Simulation summary

We ran rev-vdW-DF2 on atomic C adsorbed on Ni/Si-terminated NiSi(010) (axes b < a < c) and found that its closest C(ads)–Si(surf) contact is 1.81 Å and its closest C(ads)–Ni(surf) contact is 1.94 Å. When HCO adsorbed on the (110) facet of tetragonal-phase MoSi<sub>2</sub> terminated by molybdenum and silicon is calculated with rev-vdW-DF2, the closest C(ads)–Si(surf) contact is 1.87 Å, the closest C(ads)–Mo(surf) contact is 2.17 Å, the closest O(ads)–Si(surf) contact is 1.84 Å, the closest O(ads)–Mo(surf) contact is 2.19 Å, the C–H bond length in the adsorbate is 1.10 Å and the C–O bond length in the adsorbate is 1.41 Å.